Simulation summary

ZrCu₂P₂ (P3̄m1, trigonal) by HSEsol -> calculated band-gap energy 0.0 eV